[HSE12s] MgHg2SSe2 (space group No. 36): calculated smallest direct gap = 1.387 eV, directionally averaged hole effective mass (harmonic mean) = 0.333 m_0
[r2SCAN+D3(BJ)] SnPt2Se6 (space group C2/m), -1% uniaxial strain along [010]: calculated smallest direct gap = 1.259 eV
[sX-LDA] Pb3HgSe2Te2 (space group No. 38): calculated smallest direct gap = 0.529 eV, median optical transition energy = 2.663 eV
[GLLB-SC] CO2-III (space group Cmce), -1.2% uniaxial strain along [100]: calculated smallest direct gap = 11.61 eV